DFT results

Q: What does PBEsol+D3(BJ) give for an Ag substitutional on Mg in orthorhombic MgIn<sub>2</sub>O<sub>4</sub> (space group Imma) (1 in every 4 substituted) (remark: doubtful: it includes the strain energy of another functional's geometry)?
A: The substitution energy is 6.47 eV.

Q: What does r2SCAN give for a neutral Sc vacancy in Sc3RuRh2Ga3 (space group P-62m) (27-atom cell)?
A: The near-Fermi-level density of states (DOS, window half-width ≈ 0.4 eV) is 0.627 states/eV per atom.